Relaxed structures from a DFT study of Ge on Al's site at the perfect basal screw dislocation in AlN (P63mc)

They can include metastable forms and reference structures, such as a clean host or a free molecule. Learned potentials proposed many of the starting structures, and made any amorphous part.

The defect in the dipole's cell (Al287GeN288, charge -1), relaxed in r2SCAN:
576
Lattice="16.2484 -14.9327 1.5532 16.1962 14.9327 -1.5536 0 0 12.4276" pbc="T T T"
N 22.719 7.185 -0.634
Al 10.131 7.752 -0.615
Al 22.73 5.284 -0.537
Al 20.929 7.776 -0.463
Al 11.941 10.22 -0.47
N 20.927 4.712 -0.359
Al 11.943 5.276 -0.39
N 11.928 7.171 -0.448
N 17.321 7.183 -0.362
Al 15.528 7.767 -0.363
N 15.529 9.662 -0.37
N 20.932 9.676 -0.449
Al 17.322 10.258 -0.357
N 15.537 4.687 -0.28
Al 17.327 5.288 -0.286
N 17.318 12.154 -0.291
Al 15.524 12.742 -0.275
N 11.928 2.187 -0.161
Al 20.905 2.813 -0.21
N 17.323 2.2 -0.109
Al 15.534 2.79 -0.127
N 15.566 -0.294 0.123
Al 17.353 0.302 0.1
N 20.944 -0.307 0.173
Al 11.961 0.285 0.163
Al 22.707 0.32 0.225
N 3.77 2.201 0.18
Al 29.044 2.8 0.198
N 17.36 -2.779 0.289
Al 15.566 -2.192 0.268
N 25.37 2.189 0.287
N 11.967 -2.794 0.361
Al 20.963 -2.203 0.372
N 10.201 -0.311 0.356
Al 10.178 -2.198 0.511
Al 7.441 2.781 0.512
N 10.167 -5.26 0.635
Al 22.758 -4.694 0.601
N 22.745 -2.805 0.56
N 7.44 4.677 0.574
Al 25.461 5.278 0.625
N 26.385 -5.284 0.901
Al 6.533 -4.665 0.946
Al 9.225 5.264 0.945
N 9.215 7.163 0.925
Al 23.644 7.774 0.892
N 6.518 -2.765 0.969
Al 26.401 -2.287 0.966
N 26.463 -0.44 0.977
N 23.658 4.7 1.006
Al 23.669 2.801 1.055
N 20.013 7.194 1.104
Al 12.836 7.756 1.116
N 12.839 9.644 1.097
Al 20.021 10.26 1.12
N 28.199 -2.832 1.169
Al 4.727 -2.196 1.176
N 9.177 2.182 1.235
N 12.848 4.682 1.191
Al 20.016 5.298 1.192
N 14.63 7.172 1.192
Al 18.223 7.776 1.182
N 18.223 9.672 1.188
Al 14.627 10.249 1.184
Al 6.48 0.319 1.307
Al 28.176 0.284 1.349
N 18.225 4.698 1.273
Al 14.639 5.277 1.258
N 14.626 12.144 1.261
Al 18.22 12.743 1.271
N 4.716 -0.299 1.373
N 31.772 -0.293 1.426
N 14.63 2.194 1.443
N 20.01 2.2 1.388
Al 12.841 2.788 1.378
Al 18.228 2.799 1.42
Al 1.111 0.304 1.457
N 14.645 -12.733 1.67
Al 18.236 -12.134 1.697
N 12.879 -0.304 1.732
N 18.263 -0.291 1.678
Al 14.658 0.294 1.658
Al 20.053 0.309 1.691
N 28.133 2.179 1.73
N 18.258 -10.235 1.84
N 14.667 -2.784 1.837
Al 18.265 -2.189 1.834
Al 4.68 2.803 1.775
N 12.89 -10.239 1.918
Al 14.67 -9.647 1.854
Al 20.049 -9.644 1.924
N 14.667 -7.749 1.917
Al 18.259 -7.159 1.93
N 18.265 -5.264 1.92
Al 14.665 -4.68 1.919
N 20.057 -2.781 1.931
Al 12.871 -2.202 1.888
N 23.676 -0.363 1.875
Al 9.222 0.266 1.902
N 6.435 2.173 1.934
N 20.053 -7.751 2.012
Al 12.867 -7.162 1.996
N 12.874 -5.268 2.003
Al 20.061 -4.678 1.989
Al 26.31 2.748 2.023
N 9.238 -2.781 2.108
Al 23.68 -2.228 2.126
N 26.429 4.707 2.063
Al 6.506 5.264 2.117
N 9.234 -7.747 2.178
Al 23.669 -7.179 2.224
N 23.675 -5.279 2.185
Al 9.251 -4.688 2.211
Al 25.472 -4.697 2.443
N 7.452 -5.254 2.471
N 25.467 -2.804 2.506
Al 7.455 -2.196 2.512
Ge 25.519 0.371 2.463
N 10.157 4.675 2.546
N 22.709 7.205 2.458
Al 10.131 7.754 2.496
Al 22.705 5.314 2.564
Al 20.926 7.784 2.64
Al 11.928 10.242 2.637
N 3.815 -2.777 2.728
N 7.501 -0.297 2.716
N 20.913 4.707 2.738
Al 11.943 5.275 2.717
N 11.927 7.169 2.661
N 17.323 7.183 2.744
Al 15.529 7.768 2.744
N 15.529 9.663 2.737
N 20.927 9.68 2.658
Al 17.322 10.258 2.749
Al 29.078 -2.203 2.754
N 22.712 2.186 2.762
Al 10.153 2.79 2.775
N 15.538 4.688 2.828
Al 17.33 5.287 2.82
N 17.317 12.154 2.815
Al 15.523 12.744 2.831
N 29.076 -0.307 2.905
N 11.928 2.185 2.945
Al 20.934 2.807 2.894
N 2.02 -0.291 2.983
Al 3.802 0.309 2.975
Al 30.853 0.301 2.994
N 17.324 2.201 2.995
Al 15.535 2.79 2.979
N 17.335 -12.731 3.226
Al 15.542 -12.136 3.244
N 15.568 -0.293 3.228
Al 17.355 0.304 3.204
N 20.981 -0.287 3.288
Al 11.96 0.282 3.269
N 3.77 2.2 3.286
Al 29.032 2.81 3.3
N 15.567 -10.239 3.395
Al 17.356 -9.645 3.401
N 17.362 -2.778 3.395
Al 15.567 -2.191 3.373
Al 22.777 0.336 3.353
N 20.957 -10.232 3.477
Al 11.973 -9.64 3.497
N 17.36 -7.749 3.475
Al 15.565 -7.16 3.471
N 15.57 -5.264 3.472
Al 17.363 -4.674 3.464
N 11.964 -2.802 3.468
Al 20.974 -2.184 3.481
N 10.201 -0.314 3.462
N 11.97 -7.739 3.555
Al 20.962 -7.167 3.581
N 20.969 -5.27 3.559
Al 11.956 -4.701 3.566
Al 10.177 -2.203 3.617
Al 7.441 2.781 3.619
Al 10.147 -7.214 3.745
N 10.164 -5.288 3.745
Al 22.763 -4.677 3.718
N 22.758 -2.78 3.685
N 25.374 2.943 3.68
N 7.44 4.677 3.68
Al 25.434 5.019 3.74
N 22.755 -7.77 3.753
N 26.384 -5.285 4.014
N 9.214 7.162 4.033
Al 23.659 7.722 4.003
Al 6.536 -4.683 4.056
N 6.519 -2.776 4.076
Al 26.384 -2.18 4.108
N 23.526 4.813 4.148
Al 9.225 5.264 4.052
Al 23.617 2.927 4.22
N 20.017 7.196 4.212
Al 12.834 7.763 4.22
N 12.836 9.654 4.199
Al 20.018 10.262 4.227
N 28.173 -2.801 4.278
Al 4.729 -2.201 4.282
N 26.414 -0.305 4.269
N 9.177 2.18 4.341
N 12.848 4.682 4.298
Al 20.023 5.298 4.299
N 14.629 7.175 4.298
Al 18.224 7.775 4.289
N 18.222 9.671 4.294
Al 14.626 10.253 4.289
Al 6.48 0.317 4.413
N 18.227 4.702 4.382
Al 14.639 5.279 4.364
N 14.625 12.148 4.366
Al 18.219 12.745 4.377
N 4.717 -0.302 4.479
N 31.771 -0.291 4.528
Al 28.161 0.318 4.481
N 14.63 2.194 4.549
N 20.011 2.213 4.492
Al 12.841 2.787 4.484
Al 18.227 2.803 4.523
Al 1.111 0.305 4.561
N 14.635 -12.731 4.78
Al 18.237 -12.133 4.802
N 12.879 -0.307 4.837
N 18.266 -0.287 4.781
Al 14.658 0.293 4.763
Al 20.055 0.322 4.79
N 18.259 -10.235 4.946
N 14.668 -2.782 4.943
Al 18.267 -2.186 4.938
N 28.129 2.216 4.857
Al 4.681 2.802 4.881
N 12.874 -10.228 5.041
Al 14.662 -9.644 4.964
Al 20.05 -9.642 5.03
N 14.669 -7.747 5.025
Al 18.26 -7.159 5.036
N 18.266 -5.263 5.025
Al 14.666 -4.678 5.024
N 20.058 -2.777 5.033
Al 12.87 -2.206 4.993
Al 9.223 0.264 5.007
N 6.435 2.172 5.04
N 20.053 -7.749 5.118
Al 12.872 -7.155 5.096
N 12.877 -5.263 5.11
Al 20.062 -4.674 5.094
N 23.719 -0.273 5.057
N 9.237 -2.788 5.214
Al 23.682 -2.171 5.249
Al 26.385 2.946 5.168
Al 6.506 5.264 5.222
N 9.236 -7.823 5.293
Al 23.67 -7.176 5.331
N 23.677 -5.277 5.294
Al 9.248 -4.7 5.312
N 26.425 4.82 5.37
Al 25.469 -4.68 5.546
N 7.453 -5.278 5.581
N 25.456 -2.784 5.621
Al 7.456 -2.198 5.615
N 22.705 7.227 5.609
Al 10.131 7.758 5.599
N 10.158 4.674 5.652
Al 22.688 5.338 5.706
Al 11.93 10.245 5.742
N 3.814 -2.775 5.835
N 7.502 -0.298 5.821
Al 25.444 0.316 5.812
Al 11.943 5.277 5.822
N 11.927 7.172 5.766
Al 20.919 7.79 5.753
N 15.529 9.664 5.843
N 20.923 9.686 5.766
Al 29.078 -2.188 5.858
N 22.656 2.213 5.88
Al 10.153 2.788 5.881
N 15.537 4.689 5.934
N 20.902 4.726 5.873
Al 17.329 5.289 5.927
N 17.323 7.185 5.852
Al 15.529 7.77 5.85
Al 17.322 10.259 5.855
N 17.319 12.155 5.922
Al 15.525 12.744 5.937
N 29.092 -0.293 6.013
Al 20.903 2.829 6.015
N 2.019 -0.29 6.088
Al 3.803 0.308 6.08
Al 30.867 0.303 6.102
N 11.929 2.184 6.051
N 17.323 2.203 6.1
Al 15.534 2.791 6.085
N 17.337 -12.73 6.331
Al 15.547 -12.133 6.346
N 15.567 -0.292 6.334
Al 17.354 0.305 6.308
N 20.949 -0.291 6.398
Al 11.961 0.282 6.374
N 3.772 2.199 6.392
Al 29.067 2.813 6.407
N 15.569 -10.236 6.5
Al 17.358 -9.643 6.506
N 17.362 -2.777 6.499
Al 15.567 -2.19 6.479
Al 22.709 0.353 6.466
N 20.958 -10.232 6.582
Al 11.986 -9.6 6.635
N 17.361 -7.747 6.581
Al 15.565 -7.158 6.579
N 15.57 -5.262 6.579
Al 17.363 -4.673 6.57
N 11.965 -2.802 6.575
Al 20.963 -2.188 6.589
N 10.202 -0.315 6.567
N 25.399 2.21 6.637
N 11.98 -7.714 6.664
Al 20.963 -7.166 6.687
N 20.969 -5.268 6.664
Al 11.957 -4.701 6.672
Al 10.178 -2.204 6.719
Al 7.442 2.78 6.725
Al 10.147 -7.212 6.814
N 10.164 -5.285 6.848
Al 22.762 -4.671 6.82
N 22.75 -2.773 6.788
N 7.44 4.675 6.786
N 22.754 -7.77 6.858
Al 25.439 5.336 6.885
N 26.384 -5.278 7.116
N 9.214 7.161 7.137
Al 23.633 7.798 7.123
Al 6.534 -4.68 7.152
N 6.519 -2.774 7.179
Al 26.394 -2.188 7.214
N 23.65 4.725 7.231
Al 9.225 5.263 7.156
N 26.42 -0.306 7.35
Al 23.665 2.824 7.298
N 20.011 7.202 7.326
Al 12.835 7.762 7.325
N 12.838 9.654 7.304
Al 20.019 10.262 7.336
N 28.181 -2.798 7.384
Al 4.729 -2.201 7.388
N 9.178 2.18 7.447
N 12.848 4.681 7.403
Al 20.009 5.308 7.419
N 14.629 7.175 7.404
Al 18.22 7.779 7.399
N 18.222 9.674 7.402
Al 14.628 10.252 7.396
Al 6.481 0.317 7.519
N 18.221 4.702 7.494
Al 14.638 5.279 7.471
N 14.629 12.146 7.474
Al 18.221 12.744 7.484
N 4.717 -0.301 7.586
N 31.776 -0.292 7.637
Al 28.172 0.304 7.583
N 19.996 2.21 7.606
Al 12.841 2.787 7.589
Al 18.217 2.804 7.634
Al 1.115 0.305 7.668
N 14.629 2.194 7.655
N 14.655 -12.731 7.886
Al 18.239 -12.133 7.908
N 12.878 -0.304 7.943
N 18.253 -0.29 7.89
Al 14.657 0.294 7.869
Al 20.035 0.319 7.902
N 28.149 2.207 7.945
N 14.668 -2.781 8.049
Al 18.261 -2.188 8.046
Al 4.681 2.802 7.987
N 18.26 -10.235 8.052
Al 14.677 -9.639 8.075
Al 20.05 -9.643 8.136
N 14.67 -7.743 8.135
Al 18.259 -7.159 8.142
N 18.264 -5.264 8.132
Al 14.667 -4.677 8.132
N 20.051 -2.782 8.14
Al 12.871 -2.202 8.098
N 23.717 -0.284 8.149
Al 9.223 0.264 8.112
N 6.436 2.172 8.147
N 12.898 -10.227 8.152
N 20.053 -7.75 8.223
Al 12.871 -7.15 8.212
N 12.876 -5.259 8.224
Al 20.059 -4.677 8.2
Al 26.374 2.83 8.161
N 9.24 -2.779 8.319
Al 6.506 5.261 8.327
N 9.224 -7.709 8.427
Al 23.669 -7.177 8.435
N 23.676 -5.277 8.397
Al 9.252 -4.686 8.413
Al 23.678 -2.181 8.351
N 26.377 4.713 8.378
Al 25.469 -4.683 8.65
N 7.449 -5.236 8.696
N 25.458 -2.786 8.723
Al 7.455 -2.197 8.721
N 22.716 7.194 8.7
Al 10.132 7.75 8.703
N 10.156 4.674 8.759
Al 22.722 5.292 8.791
Al 11.931 10.237 8.849
N 3.816 -2.775 8.944
N 7.501 -0.297 8.928
Al 25.445 0.296 8.898
Al 11.943 5.274 8.929
N 11.928 7.168 8.871
Al 20.926 7.782 8.86
N 15.53 9.663 8.949
N 20.93 9.68 8.874
Al 29.084 -2.194 8.967
N 22.664 2.192 8.974
Al 10.153 2.788 8.988
N 15.535 4.688 9.042
N 20.923 4.717 8.968
Al 17.324 5.29 9.037
N 17.321 7.185 8.96
Al 15.528 7.769 8.958
Al 17.322 10.259 8.963
N 17.321 12.154 9.029
Al 15.528 12.743 9.045
N 29.096 -0.299 9.118
Al 20.909 2.817 9.116
N 2.022 -0.291 9.196
Al 3.804 0.309 9.187
Al 30.87 0.301 9.208
N 11.929 2.186 9.158
N 17.317 2.202 9.21
Al 15.53 2.791 9.193
N 17.343 -12.731 9.439
N 15.562 -0.293 9.443
Al 17.347 0.304 9.418
Al 15.555 -12.133 9.456
N 20.945 -0.298 9.5
Al 11.961 0.283 9.481
N 3.772 2.2 9.5
Al 29.061 2.804 9.512
N 15.576 -10.237 9.61
Al 17.362 -9.643 9.615
N 17.359 -2.779 9.607
Al 15.565 -2.191 9.587
Al 22.71 0.334 9.565
N 20.957 -10.233 9.689
Al 11.968 -9.635 9.722
N 17.362 -7.748 9.689
Al 15.566 -7.158 9.687
N 15.569 -5.263 9.687
Al 17.362 -4.675 9.677
N 11.968 -2.79 9.683
Al 20.959 -2.196 9.694
N 10.202 -0.31 9.675
N 25.401 2.191 9.677
N 11.958 -7.737 9.771
Al 20.961 -7.17 9.793
N 20.965 -5.273 9.77
Al 11.966 -4.682 9.782
Al 10.178 -2.198 9.828
Al 7.441 2.782 9.833
Al 10.159 -7.146 9.946
Al 22.759 -4.681 9.924
N 22.745 -2.784 9.888
N 7.44 4.678 9.894
N 22.753 -7.774 9.962
N 10.169 -5.25 9.962
Al 25.444 5.295 9.958
N 26.386 -5.289 10.217
N 9.215 7.161 10.244
Al 23.64 7.779 10.221
Al 6.53 -4.66 10.268
N 6.517 -2.762 10.291
Al 26.393 -2.205 10.316
N 23.658 4.7 10.329
Al 9.226 5.262 10.264
N 26.423 -0.322 10.424
Al 23.675 2.797 10.403
N 20.015 7.196 10.429
Al 12.836 7.756 10.431
N 12.841 9.645 10.408
Al 20.02 10.26 10.443
N 28.182 -2.805 10.491
Al 4.726 -2.195 10.497
N 12.847 4.682 10.512
Al 20.02 5.301 10.519
N 14.63 7.173 10.512
Al 18.222 7.776 10.505
N 18.224 9.672 10.509
Al 14.63 10.249 10.502
Al 6.48 0.32 10.626
N 9.177 2.182 10.555
N 18.227 4.701 10.597
Al 14.637 5.278 10.579
N 14.633 12.142 10.579
Al 18.22 12.743 10.592
N 4.715 -0.298 10.695
N 31.78 -0.293 10.742
Al 28.174 0.29 10.686
N 19.995 2.205 10.706
Al 12.84 2.787 10.698
Al 18.218 2.802 10.739
Al 1.116 0.305 10.775
N 14.629 2.195 10.765
N 14.653 -12.732 10.991
Al 18.24 -12.133 11.017
N 18.252 -0.293 10.996
Al 14.657 0.295 10.979
Al 20.035 0.314 11.007
N 28.145 2.191 11.045
N 12.878 -0.301 11.053
Al 4.68 2.803 11.096
N 12.88 -10.234 11.246
N 18.262 -10.235 11.16
Al 14.669 -9.645 11.177
Al 20.051 -9.644 11.243
N 14.665 -7.748 11.239
Al 18.26 -7.16 11.25
N 18.262 -5.265 11.239
Al 14.666 -4.679 11.24
N 14.667 -2.783 11.158
N 20.049 -2.787 11.247
Al 12.872 -2.197 11.208
Al 18.261 -2.191 11.153
N 23.711 -0.304 11.233
Al 9.223 0.267 11.221
Al 26.374 2.823 11.237
N 20.053 -7.751 11.33
Al 12.867 -7.16 11.317
N 12.875 -5.267 11.327
Al 20.058 -4.682 11.307
N 6.435 2.175 11.254
N 9.236 -2.771 11.429
N 26.385 4.704 11.442
Al 6.505 5.262 11.437
N 9.237 -7.737 11.513
Al 23.667 -7.188 11.54
N 23.67 -5.293 11.499
Al 9.248 -4.672 11.528
Al 23.674 -2.204 11.451
Al 25.463 -4.709 11.748
N 7.451 -5.249 11.797
N 25.447 -2.824 11.809
Al 7.453 -2.187 11.832
Al 25.441 0.274 11.947
N 10.157 4.676 11.867
N 7.501 -0.291 12.037
N 3.815 -2.776 12.051
Al 29.087 -2.202 12.075
N 22.649 2.176 12.069
Al 10.152 2.79 12.097
N 29.106 -0.308 12.217
N 2.02 -0.291 12.305
Al 3.802 0.311 12.296
Al 30.872 0.301 12.313
N 17.34 -12.731 12.546
Al 15.55 -12.135 12.564
N 15.572 -10.238 12.712
Al 17.359 -9.644 12.721
N 20.957 -10.232 12.798
Al 11.972 -9.64 12.829
N 17.36 -7.749 12.795
Al 15.564 -7.16 12.793
N 15.569 -5.265 12.794
Al 17.362 -4.675 12.785
N 11.96 -7.742 12.877
Al 20.96 -7.172 12.902
N 20.962 -5.277 12.879
Al 11.964 -4.688 12.887
N 22.754 -7.772 13.073
Al 10.159 -7.161 13.051
